Computed values

According to PBEsol + Landauer transport, B at the Σ3 (110) twist grain boundary in bcc Mo (interstitial, 2.37 solute atoms per nm²) (remark: the same calculation in r2SCAN missed its lab check on pure metals' clean boundaries; may not be converged) has an additional specific resistance due to the solute of 0.049 fΩ m², a Sharvin-corrected specific resistance of 0.790 fΩ m², an average reflection probability R of 48.6 % and a Landauer conductance per unit area of 0.6154 ×10¹⁵ S/m².

According to r2SCAN-D4//ωB97X-D3(BJ), the reaction SnFCl(g) + e⁻ → SnCl⁻(g) + F(g) (remark: not checked against measurements) has a 0 K thermochemical threshold energy of 3.67 eV.

At the r2SCAN + Landauer transport level, the CsCl-type RhAl(110) / Si-terminated fluorite NiSi2(111) junction (listed from the bottom up, strained by up to 1.4%, each crystal's close-packed rows turned from the last one's by 9°) (remark: this method missed its lab check on sharp joins of pure metals; an idealized interface) shows a Sharvin-corrected specific resistance of 4.41 fΩ m², an average electron reflection probability R from the lower RhAl side of 62.8 %, a ⟨R⟩ from the top NiSi2 side of 73.0 % and a Landauer conductance per unit area of 0.1541 ×10¹⁵ S/m².

According to rev-vdW-DF2, the SiCl2N(C(CH3)(NCH3))(CH3) adsorbate on Ni–Si-terminated NiSi(111) has a N-Si bond length of the adsorbed species of 1.91 Å and a longest intra-adsorbate Si-Cl bond length of 2.13 Å.

At the HSE06 on r2SCAN geometries level, an O atom (of a hydroxyl; neighbours In at 2.22 Å (which has 5 O), In at 2.23 Å (6 O), In at 2.41 Å (3 O); H at 0.972 Å; 0.97 Å from the defect) at interstitial H (charge -1; as a hydroxyl; nearest metals In at 2.5 Å, In at 2.7 Å, Zn at 2.8 Å, In at 2.8 Å and In at 3.1 Å) in InGaZnO4 in a low-density amorphous state at 5.24 g/cm³ (remark: such values missed their lab check; a learned potential made the glass; metals trap two of the electrons, and in HSE06 such forms are almost never as stable as charge +1; includes a lasting rearrangement of the glass) shows a ¹⁷O C_Q of -6.18 MHz and an asymmetry ηQ of the quadrupole coupling tensor of 0.18.

At the ωB97M-V//ωB97X-D3(BJ) level, the gas-phase dissociative electron attachment e⁻ + CuCl(py) → Cu(py)⁻ (as loosely held pieces) + Cl (py: pyridine) (remark: not checked against measurements) shows a 0 K thermochemical threshold energy of 4.20 eV.

At the HSE06 on r2SCAN+rVV10 geometries level, polar o-ZrO2 with 6.25% of the cations replaced by Si ((111) film at -2% biaxial strain, one quasi-random Zr30Si2O64 cell, uniform polarization reversal with oxygen crossing the cation planes, through Pbcm) (remark: not checked against measurements; the polar phase is strongly distorted) shows a ferroelectric switching barrier of 160.9 meV per formula unit.

At the LC-ωPBE-D3(BJ)/SMD//B3LYP-D4 level, the rupture of the Si–N bond of Si(NHSiH3)2F-NHSiH3 (a molecular model of silicon nitride) by the OH⁻ anion together with the N(CH3)4⁺ cation in water (3 further explicit waters, etchant at 1 mol/L, its parts already together, associative path) (remark: this method missed its lab check; in ωB97M-V/SMD it lies below a neighboring minimum, so is no barrier from that side) shows a relative free energy of the second transition structure (H transfer) at 25 °C, with the sum of the isolated reactants set to zero of 8.7 kJ mol⁻¹.

At the ωB97M-V/SMD//B3LYP-D4 level, Si-N bond breaking by H3PO4(aq) in SiCN modeled as a Si(CH3)3-NHSiH3 cluster (3 further explicit waters, etchant at 1 mol/L, direct path with no adduct) (remark: this method missed its lab check; ωB97M-V's Si-N barriers are far below those from measured etch rates) shows a largest free energy barrier at 25 °C measured from the reactants or any preceding minimum of 46.1 kJ mol⁻¹, a common logarithm of the transition-state theory (TST) rate per bond per second in 1 molar etchant at 25 °C of 4.7 and a decimal logarithm of the second-order Eyring rate coefficient per bond in dm³ mol⁻¹ s⁻¹ at 25 °C and infinite dilution of 4.7.

According to scalar-relativistic r2SCAN, a single gas-phase pair of neutral Rh and Hg atoms (lowest electronic state found, relative to the separate atoms) (remark: not checked against measurements) has an interatomic potential energy U(r) at r = 0.4 Å of 8073.2 eV, an interatomic potential energy U(r) at r = 0.45 Å of 5619.9 eV, an interatomic potential energy U(r) at r = 0.5 Å of 4025.6 eV, an interatomic potential energy U(r) at r = 0.6 Å of 2218.3 eV, an interatomic potential energy U(r) at r = 0.7 Å of 1280.3 eV and an interatomic potential energy U(r) at r = 0.8 Å of 751.6 eV.

At the r2SCAN level, an O atom (bonded to 2 Ga and 1 Zn; 2.77 Å from the defect) at an O vacancy (charge 0; the missing O was bonded to 2 Ga and 2 Zn; nearest metals Zn at 1.6 Å, Ga at 1.6 Å, Zn at 2.2 Å, Ga at 2.3 Å and Ga at 3.2 Å) in amorphous Ga-Zn oxide (Ga:Zn = 5:1) (remark: such values missed their lab check; a learned potential made the glass) shows a ¹⁷O C_Q of 5.70 MHz and an asymmetry ηQ of the quadrupole coupling tensor of 0.63.

At the PBEsol on r2SCAN geometries level, one impact of a neutral 25 eV Ar atom on Br-Si(100)(2×1) with one Si-Br bond on each dimer atom (incident along the normal, on a line that passes 0.53 Å from Si 2.5 Å below the top and 1.39 Å from Si 3.8 Å below the top, slab at 0 K, at the moment of the greatest force on the projectile) (remark: not checked against measurements; one trajectory, not a mean) shows a potential energy relative to the slab at rest and the projectile at infinity of 12.12 eV.

According to optB88-vdW//rev-vdW-DF2, the reaction of adsorbed IrCl(CO)3 with adsorbed SiI3 to give adsorbed Ir(CO)3 and SiClI3 on silicon-terminated IrSi(011) (lattice constants b < a < c) (remark: the same calculation in rev-vdW-DF2 missed its lab check; further bonds break past the saddle) has a barrier height from the separately adsorbed reactants of 0.99 eV.

At the one-shot HSE06 on r2SCAN+rVV10 orbitals and geometries level, an unsupported (001) nanosheet comprising 4 cationic layers of orthorhombic Pca21-Hf0.5Zr0.5O2 (polar axis c, Hf and Zr in alternate planes, 1×2 cell, with 1 × (O²⁻ added on the positive face and O²⁻ taken off on the negative face) per 53 Å² cell) (remark: not checked against measurements; it may have no barrier to the lower form; only metastable; the k-mesh can miss a band edge) shows an ionization energy (IE) of the surface toward which the polarization points of 8.69 eV, an ionisation potential at the negatively polarised face of 7.97 eV, an electron affinity of the positive polar surface of 3.74 eV, an electron affinity of the negative polar surface of 3.01 eV and a theoretical electronic band gap (counting any surface states) of 5.0 eV.

According to rev-vdW-DF2, CH3NCH adsorbed on Si-terminated ZrSi2(021) (axes c < a < b) has a minimum bond length from adsorbed-species carbon to surface silicon of 1.89 Å, a minimum bond length from adsorbed-species nitrogen to surface zirconium of 2.31 Å, a longest intra-adsorbate C-H bond length of 1.11 Å and a longest intra-adsorbate C-N bond length of 1.46 Å.

According to rev-vdW-DF2//r2SCAN+rVV10, the reaction O-H* + Hf(OiPr)4 → O-Hf(OiPr)3* + iPrOH (first ligand exchange) on hydroxylated m-HfO2(-111) (2.3 terminal OH nm⁻², 2.3 bridging OH nm⁻²) (1.31 nm² cell) (remark: not checked against measurements) has an E_ads before reaction (negative = bound) of -3.37 eV, an energy change on going from the separated reactants to the separated products of -2.68 eV, an energy of reaction from isolated reactants to adsorbed products, before any product desorbs of -2.84 eV and a desorption energy of the gaseous product of 0.16 eV.

At the ωB97X-D3(BJ) level, the gas-phase abstraction Ru(C2H5)Cp(CO)2 + Cl → Ru(C2H4)Cp(CO)2 + HCl shows an entropy of reaction at 298 K and 1 bar of 34.3 J/(mol K) and a ZPE correction to ΔH_rxn of -21.1 kJ mol⁻¹.

At the rev-vdW-DF2 level, CoCl on the mixed cobalt/silicon-terminated CoSi2 (110) surface shows a minimum bond length from adsorbed-species cobalt to surface silicon of 2.35 Å, a shortest Co(adsorbate)–Co(surface) bond length of 2.57 Å, a minimum bond length from adsorbed-species chlorine to surface silicon of 2.48 Å, a minimum bond length from adsorbed-species chlorine to surface cobalt of 2.50 Å and a Co-Cl bond length of the adsorbed species of 2.38 Å.

At the ωB97M-V/C-PCM//B3LYP-D4 level, the aqueous cleavage of the Si-Ge bond of Si(OSiH3)(GeH3)2-GeH3 (a cluster model of SiGe under its native oxide) by F⁻ (3 further explicit waters, etchant at 1 mol/L, an alternative to the lowest path found, associative path) (remark: this method missed its lab check; rough, as a constrained structure stands in for a saddle; ωB97M-V's barriers for Ge and SiGe are far above those from measured etch rates) shows a largest free energy barrier at 25 °C measured from the reactants or any preceding minimum of 59.0 kJ mol⁻¹.

According to HSE06, N occupying the oxygen site in amorphous 2:3:1 In-Ga-Zn oxide (at an O site originally bonded to Ga at 1.86 Å, Zn at 2.05 Å, In at 2.10 Å, In at 2.30 Å) (remark: a learned potential made the glass; not checked against measurements, and a related check on crystals missed; one site in one model) has an incorporation energy of ½N2 into the O vacancy (initial charge 0, final charge -1, Fermi energy at the CBM, negative if exothermic) of 0.45 eV and an incorporation energy of ½N2 into the O vacancy (initial charge +2, final charge -1, Fermi energy at the CBM, negative if exothermic) of 1.11 eV.

According to PBE0-D3(BJ)/SMD//B3LYP-D4 with no outer waters, the aqueous conversion of [TiCl2(H2O)4]⁺ (octahedral, doublet) to [TiCl2(H2O)5]⁺ (pentagonal bipyramidal, doublet) (balanced by liquid water) (remark: not checked against measurements) has a standard Gibbs free energy change at 25 °C of 37.7 kJ mol⁻¹.

At the PBE0-D3(BJ)//ωB97X-D3(BJ) level, the gas-phase dissociative ionization e⁻ + ZrCl2(NMe2) → ZrCl(NMe2) + Cl⁺ + 2 e⁻ (remark: not checked against measurements; a ground state's spin is unsure) shows a 0 K thermochemical threshold energy of 18.35 eV.

At the B3LYP-D4/C-PCM level, the fourth transition state in the aqueous cleavage of the Sn-O bond of Sn(CH3)(OH)2-OSn(OH)2CH3 (a cluster model of a tin-oxo resist) by HF2⁻ with NH4⁺ (3 further explicit waters, etchant at 1 mol/L, its parts already together, a path on which the metal first binds the new group; at this point: Sn-O breaks) shows a tin–oxygen separation along the bond to the leaving group of 3.284 Å and an imaginary frequency magnitude of 49 cm⁻¹.

According to PBEsol on HSE06 geometries, a Si dangling bond (backed by three Si, a centre of the Pb family) (charge +1; 1.3 Å into the Si from the interface; nearest its centre are Si at 0.0 Å, Si at 2.3 Å and Si at 2.3 Å) in a stack of Si(110)–SiO2 interface (remark: atoms' shifts narrowly missed their lab check; one small model of the interface) has an initial-state Si 2p binding energy shift due to the defect, for a single atom 0.0 Å from the defect centre of 1.16 eV, a defect-induced initial-state Si 2p binding-energy shift averaged over 2 atoms 2.3 Å from the defect center (lower-valued of 2 site types at that distance) of 0.54 eV, a defect-induced initial-state Si 2p binding-energy shift for one atom 2.3 Å from the defect center (higher-valued of 2 site types at that distance) of 0.58 eV, an initial-state O 1s binding energy shift due to the defect, for a single atom 3.3 Å from the defect centre of 0.45 eV, an initial-state O 1s binding energy shift due to the defect, for a single atom 3.4 Å from the defect centre of 0.45 eV and an initial-state Si 2p binding energy shift due to the defect, for a single atom 3.4 Å from the defect centre of 0.49 eV.